Simulation summary

Mg4GeSiO8 (space group No. 156) was studied in DFT-r2SCAN, where its crystal density equals 3.630 g/cm3, its average nearest-neighbor distance equals 1.802 Å, its a equals 5.955 Å, its lattice parameter c equals 4.856 Å and its mean distance d_avg of the 4 nearest atoms from the Ge site equals 1.769 Å.
Within DFT (LDA), HfSi7C8 (space group No. 156) is found to have a crystal density of 4.523 g/cm3, an average nearest-neighbor distance of 1.896 Å, an a of 3.110 Å, a lattice parameter c of 20.65 Å and a mean distance d_avg of the 4 nearest atoms from the Hf site of 2.086 Å.
LuHfNO2 (space group Pmma) was studied in DFT-r2SCAN, where its crystal density equals 9.942 g/cm3, its average nearest-neighbor distance equals 2.072 Å, its a equals 5.903 Å, its lattice constant b equals 3.823 Å, its lattice parameter c equals 5.912 Å and its first-shell ⟨d⟩ at the Lu site equals 2.163 Å.
Within DFT-PBEsol, MnFe3 (space group Pm-3m) (+1% biaxial strain in the (001) plane) (remark: doubtful) is found to have a crystal density of 9.193 g/cm3, an average nearest-neighbor distance of 2.414 Å, a distance from manganese to the closest atom in its first coordination shell of 2.414 Å, a d_max from Mn to its first coordination shell of 2.439 Å and an out-of-plane strain ε⊥ for the (001) orientation of -1.160 %.
ReV3S8 (space group No. 25) was studied in PBE+D3(BJ), where its crystal density equals 5.004 g/cm3, its average nearest-neighbor distance equals 2.339 Å, its a equals 3.110 Å, its lattice constant b equals 11.77 Å, its lattice parameter c equals 5.398 Å and its mean distance d_avg of the 6 nearest atoms from the V site equals 2.336 Å.
Ge3S2Se (space group No. 139) was studied in DFT-PBEsol, where its crystal density equals 5.025 g/cm3, its average nearest-neighbor distance equals 2.653 Å, its a equals 3.834 Å, its lattice parameter c equals 16.23 Å and its mean distance d_avg of the 6 nearest atoms from the Ge site equals 2.709 Å.
ice VIII (water) was studied in PBE+D3(BJ), where its crystal density equals 1.577 g/cm3, its average nearest-neighbor distance equals 0.998 Å, its a equals 4.723 Å and its shortest interatomic distance involving H equals 0.998 Å. Experimentally, H2O (I41/amd) has a density of 1.5 g/cm³ (ice VIII, 110 K) and a = 4.8, c = 6.99 Å (ice VIII, 110 K, metastable at atmospheric pressure).
Within DFT-PBE, Pt2CoHf2Si4 (space group No. 44) is found to have a crystal density of 9.891 g/cm3, an average nearest-neighbor distance of 2.454 Å, an a of 3.866 Å, a lattice constant b of 6.704 Å, a lattice parameter c of 11.90 Å and a first-shell ⟨d⟩ at the Pt site of 2.660 Å.
AlGaAs2 (space group No. 156) was studied in DFT-PBE, where its crystal density equals 4.329 g/cm3, its average nearest-neighbor distance equals 2.483 Å, its a equals 4.047 Å, its lattice parameter c equals 20.00 Å and its mean distance d_avg of the 4 nearest atoms from the As site equals 2.486 Å.
InAuI4 (space group No. 166) was studied in PBE+D3(BJ), where its crystal density equals 6.764 g/cm3, its average nearest-neighbor distance equals 3.009 Å, its a equals 4.214 Å, its lattice parameter c equals 78.48 Å and its mean distance d_avg of the 6 nearest atoms from the Au site equals 2.926 Å.
Within DFT-PBEsol, Cu2LaGe2 (space group No. 139) is found to have a crystal density of 7.761 g/cm3, an average nearest-neighbor distance of 2.594 Å, an a of 4.177 Å, a lattice parameter c of 10.09 Å and a mean distance d_avg of the 16 nearest atoms from the La site of 3.243 Å. When it is measured, a = 4.265, c = 10.17 Å (CeAl2Ga2 type).
Within DFT-PBEsol, Al7P3Sb4 (space group No. 160) is found to have a crystal density of 3.604 g/cm3, an average nearest-neighbor distance of 2.486 Å, an a of 4.145 Å, a lattice parameter c of 71.42 Å and a mean distance d_avg of the 4 nearest atoms from the Al site of 2.546 Å.
WO2 (space group Pa-3) was studied in DFT-PBEsol, where its crystal density equals 11.73 g/cm3, its average nearest-neighbor distance equals 2.030 Å, its a equals 4.963 Å and its mean distance d_avg of the 6 nearest atoms from the W site equals 2.030 Å. Measurements on WO2 (monoclinic, P21/c) find a density of 10.82 g/cm³ (X-ray density).
Pb3Sn3WO12 (space group R3) was studied in DFT-PBEsol, where its crystal density equals 8.476 g/cm3, its average nearest-neighbor distance equals 2.066 Å, its a equals 9.877 Å, its lattice parameter c equals 9.416 Å and its mean distance d_avg of the 4 nearest atoms from the Sn site equals 2.066 Å.
IrCoRuSi6 (space group No. 44) was studied in DFT-PBE, where its crystal density equals 6.722 g/cm3, its average nearest-neighbor distance equals 2.328 Å, its a equals 3.810 Å, its lattice constant b equals 6.113 Å, its lattice parameter c equals 11.04 Å and its mean distance d_avg of the 8 nearest atoms from the Ir site equals 2.507 Å.
Within DFT-r2SCAN, Hg2SrAs2 (space group No. 164) is found to have a crystal density of 8.040 g/cm3, an average nearest-neighbor distance of 2.806 Å, an a of 4.519 Å, a lattice parameter c of 7.458 Å and a mean distance d_avg of the 4 nearest atoms from the Hg site of 2.779 Å.
GaIn3Sb4 (space group No. 215) was studied in DFT-PBEsol, where its crystal density equals 5.653 g/cm3, its average nearest-neighbor distance equals 2.732 Å, its a equals 6.421 Å and its mean distance d_avg of the 4 nearest atoms from the Sb site equals 2.782 Å.
TaTiCa2O6 (space group No. 123) was studied in DFT-PBEsol, where its crystal density equals 5.554 g/cm3, its average nearest-neighbor distance equals 2.089 Å, its a equals 3.924 Å, its lattice parameter c equals 7.863 Å and its mean distance d_avg of the 12 nearest atoms from the Ca site equals 2.783 Å.
Within DFT-PBE, RuNbPb2O6 (space group No. 123) is found to have a crystal density of 8.877 g/cm3, an average nearest-neighbor distance of 2.148 Å, an a of 4.052 Å, a lattice parameter c of 8.023 Å and a mean distance d_avg of the 6 nearest atoms from the Ru site of 2.030 Å.
Within DFT-PBEsol, Cd4Zn2Se3Te3 (space group No. 156) is found to have a crystal density of 5.705 g/cm3, an average nearest-neighbor distance of 2.608 Å, an a of 4.335 Å, a lattice parameter c of 21.46 Å and a mean distance d_avg of the 4 nearest atoms from the Zn site of 2.594 Å.
Within DFT-PBE, Cd2PCl (space group No. 156) is found to have a crystal density of 4.117 g/cm3, an average nearest-neighbor distance of 2.567 Å, an a of 4.362 Å, a lattice parameter c of 7.128 Å and a mean distance d_avg of the 4 nearest atoms from the P site of 2.515 Å.
Zn2AuCo (space group No. 123) was studied in DFT-PBEsol, where its crystal density equals 12.10 g/cm3, its average nearest-neighbor distance equals 2.542 Å, its a equals 3.044 Å, its lattice parameter c equals 5.728 Å and its mean distance d_avg of the 12 nearest atoms from the Co site equals 2.647 Å.
AlCo2Y2As (space group No. 99) was studied in DFT-PBE, where its crystal density equals 5.951 g/cm3, its average nearest-neighbor distance equals 2.589 Å, its a equals 4.079 Å and its first-shell ⟨d⟩ at the Y site equals 3.007 Å.
Within DFT-PBE, SnHfCs4I12 (space group No. 166) is found to have a crystal density of 4.493 g/cm3, an average nearest-neighbor distance of 3.188 Å, an a of 8.510 Å, a lattice parameter c of 41.58 Å and a mean distance d_avg of the 6 nearest atoms from the Hf site of 2.862 Å.
Within DFT-PBEsol, FeS (iron(II) sulfide) (space group No. 194) is found to have a crystal density of 6.212 g/cm3, an average nearest-neighbor distance of 2.276 Å, an a of 3.287 Å, a lattice parameter c of 5.023 Å and a mean distance d_avg of the 8 nearest atoms from the Fe site of 2.335 Å. In experiments on FeS (phase not stated), the density is 4.6 g/cm³ (293 K).
Within DFT-r2SCAN, HfAl2SrO6 (space group No. 123) is found to have a crystal density of 6.938 g/cm3, an average nearest-neighbor distance of 1.974 Å, an a of 3.679 Å, a lattice parameter c of 7.359 Å and a mean distance d_avg of the 12 nearest atoms from the Sr site of 2.719 Å.
Within PBE+D3(BJ), rhombohedral Bi2Se3 (space group R-3m) is found to have a crystal density of 7.736 g/cm3, an average nearest-neighbor distance of 2.905 Å, an a of 4.144 Å, a lattice parameter c of 28.35 Å and a mean distance d_avg of the 6 nearest atoms from the Bi site of 2.966 Å. Experiment gives it a density of 7.68 g/cm³ (paraguanajuatite, single crystal) and a = 4.133, c = 28.62 Å (paraguanajuatite, synthetic).
Within DFT-PBE, NbBiSn2O6 (space group No. 123) is found to have a crystal density of 6.861 g/cm3, an average nearest-neighbor distance of 2.238 Å, an a of 4.257 Å, a lattice parameter c of 8.485 Å and a mean distance d_avg of the 12 nearest atoms from the Sn site of 3.008 Å.
AgPAsI (space group Pmm2) was studied in DFT-PBEsol, where its crystal density equals 6.224 g/cm3, its average nearest-neighbor distance equals 2.558 Å, its a equals 3.407 Å, its lattice constant b equals 4.429 Å, its lattice parameter c equals 6.023 Å and its first-shell ⟨d⟩ at the P site equals 2.291 Å.
Within DFT-PBEsol, Zr3GeO8 (space group No. 215) is found to have a crystal density of 6.143 g/cm3, an average nearest-neighbor distance of 1.959 Å, an a of 5.043 Å and a mean distance d_avg of the 6 nearest atoms from the Zr site of 2.167 Å.
Within DFT-PBEsol, VHf2C3 (space group No. 164) is found to have a crystal density of 11.15 g/cm3, an average nearest-neighbor distance of 2.207 Å, an a of 3.154 Å, a lattice parameter c of 7.679 Å and a mean distance d_avg of the 6 nearest atoms from the V site of 2.146 Å.
cubic strontium hafnate was studied in DFT-PBE, where its crystal density equals 7.265 g/cm3, its average nearest-neighbor distance equals 2.250 Å, its a equals 4.156 Å and its mean distance d_avg of the 6 nearest atoms from the Hf site equals 2.078 Å. Measurements on it find a = 4.08 Å (E2_1 (perovskite type)). Measurements on SrHfO3 (perovskite) find a density of 7.74 g/cm³ (from unit-cell volume).